First-principles data

When Ni₂Co(100) (space group C2/m) (thickness t = 6.0 Å) is calculated with PET-OMat-S (machine-learned potential), the surface energy γ is 2.17 J/m^2. We ran PBE on TaSiC₂ (space group P4̄m2) and found that its unit cell dimension a is 3.233 angstrom and its lattice constant c is 4.788 angstrom. We ran r2SCAN+D3(BJ) on a freestanding sheet of SbBr₃ (space group R3̄) (4 ML) and found that its nearest-neighbor distance averaged over all atoms is 2.615 angstrom, its thickness d from the bottommost to the topmost atom is 22.42 angstrom and its mean layer spacing is 6.381 angstrom. When a Pd_{Rh} center in Al₂RhRu (space group P4/mmm) (substitution level 1/8) is calculated with PBE (remark: doubtful), the electronic density of states near the Fermi level (within about 0.4 eV) is 0.358 states/eV per atom. When InSe (space group Pnnm) is calculated with PW91, the calculated Eg is 0.85 eV. Experiment gives InSe (phase not stated) a band gap of 1.2 eV (direct, bulk). When ordered Ge₀.₇₅Si₀.₂₅(112̄0) (space group R3m) (4.0 Å slab, dangling bonds saturated with H) is calculated with PBEsol, the E_vac − E_CBM is 2.93 eV. We ran HSE06@PBE on a neutral Ga_{Al} center in AlGaInP₃ (space group P3m1) (supercell of 24 atoms) and found that its calculated largest energy gap near the Fermi level is 1.760 eV and its calculated gap between the highest occupied and lowest unoccupied levels is 1.760 eV. We ran PBE+D3(BJ) on a sheet of β-GaS (space group P63/mmc) (2 layers) and found that its cleavage energy Ecl is 0.29 J/m^2. We ran r2SCAN on a neutral Hf_{V} center in VHfH₄ (space group R3̄m) (24-atom simulation cell, with respect to the elemental phases) (remark: doubtful: it includes the strain energy of another functional's geometry) and found that its E_f is -0.90 eV. We ran PBEsol on a neutral Mg-on-Zn antisite (next to 1 S and 3 Se) in Mg2Zn2S3Se (space group P3m1) (32-atom cell, from the pure elements) and found that its E_f is -0.99 eV. We ran PET-OMat-S (machine-learned potential) on Al₃In₃P₃Sb₂As (space group Pmm2) and found that its atomic volume is 26.7 Å³ per atom. When Bi₃Ga₄Sb (space group I4mm) is calculated with PBE, the electronic density of states near the Fermi level (within about 0.4 eV) is 0.369 states/eV per atom, the Hill-averaged shear modulus GH is 11.49 GPa, the VRH-averaged elastic modulus E is 30.95 GPa, the highest Γ-point phonon frequency of the simulation cell is 159.0 cm⁻¹, the formation energy referenced to the P4/nmm phases of GaBi and GaSb is 2.426 meV/atom and the νH is 0.347. When BiMn(101̄0) (space group P6₃/mmc) (thickness t = 14.6 Å) is calculated with PBEsol, the nearest-neighbor distance averaged over all atoms is 2.776 angstrom, the separation of the film's two opposite outermost atomic planes is 13.37 angstrom and the smallest interatomic separation is 2.709 angstrom. We ran WC on Ge substituting for Sn (4-fold site) in BaSn5 (space group P6/mmm) (20% Ge) and found that its electronic density of states near the Fermi level (within about 0.4 eV) is 0.472 states/eV per atom. When a N_{O} center (site 5 of 7) in Mn₃Na₂O₇ (space group P1̄) (substitution level 1/14) is calculated with PBEsol, the calculated largest energy gap near the Fermi level is 0.432 eV and the calculated gap between the highest occupied and lowest unoccupied levels is 0.159 eV. We ran LDA on tetragonal GeO₂(001) (thickness t = 7.2 Å) and found that its E_vac − E_CBM is 6.78 eV. We ran PBEsol on MnRhS₄ (space group P2₁/c) (remark: doubtful) and found that its electronic density of states near the Fermi level (within about 0.4 eV) is 0.177 states/eV per atom. We ran PBEsol on t-HfO₂(100) (thickness t = 7.1 Å) and found that its ionisation energy is 5.82 eV. We ran PET-MAD-S 1.6+D3(BJ) (machine-learned potential) on In3GaP4 (space group P-43m) and found that its formation energy referenced to the F4̄3m phases of InP and GaP is 17.47 meV/atom. We ran PBEsol on a P_{S} center (8-fold site) in Cu₄RbS₃ (space group P4/mmm) (substitution level 1/12) and found that its substitution energy E_sub is -0.03 eV. When an Al_{Si} center (3-fold site) in RuWSi (space group P31m) (substitution level 1/9) is calculated with PET-OMat-S (machine-learned potential), the substitution energy E_sub is 0.98 eV. We ran PBEsol on a neutral V_{Lu} center (site 2 of 2) in ordered LuTa₀.₅Nb₀.₅O₄ (space group P2) (24-atom simulation cell, with respect to the elemental phases) and found that its E_f is 14.57 eV. We ran r2SCAN+rVV10 on a freestanding sheet of ordered Hf₀.₅Zr₀.₅NCl (space group R3m) (1 layer thick) and found that its ionisation energy is 6.93 eV. When the (110) surface of FeB (space group I41/amd) (4.1 Å film) is calculated with PBEsol, the magnetization M is 0.65 μB/atom. When t-ZrO₂(100) (thickness t = 7.2 Å) is calculated with HSEsol, the calculated Eg is 5.05 eV. In experiments on bulk ZrO2 (tetragonal, P42/nmc), the band gap is 5.8 eV. When GaBNP (space group P-6m2) is calculated with optB88-vdW, the calculated largest energy gap near the Fermi level is 0.316 eV and the calculated gap between the highest occupied and lowest unoccupied levels is 0.316 eV. When AgAu(101̄0) (space group R3̄m) (thickness t = 5.9 Å) is calculated with PBE, the surface energy γ is 0.85 J/m^2. We ran PBEsol on Al₂Ru₄NbTi (space group R3̄m) (remark: without LO-TO splitting) and found that its highest phonon wavenumber at q = 0 (without LO–TO splitting) is 323 cm⁻¹. When Al₉MoNbTaTi₄ (space group Pmmm) is calculated with LDA, the electronic density of states near the Fermi level (within about 0.4 eV) is 0.621 states/eV per atom and the formation energy referenced to the Pmmm phases of Ti₄TaNb₂Al₉ and Ti₄TaMo₂Al₉ is -10.16 meV/atom. We ran PBEsol on a freestanding sheet of ordered Mo₀.₂₅W₀.₇₅SSe (remark: doubtful) and found that its ionisation energy is 5.84 eV. When the (11-20) surface of AlBN2 (space group P3m1) (5.7 Å film) is calculated with r2SCAN+rVV10, the ionisation energy is 5.30 eV. We ran PET-MAD-S 1.6 (machine-learned potential) on BiYCl₆ (space group P4/mmm) and found that its atomic volume is 38.1 Å³ per atom.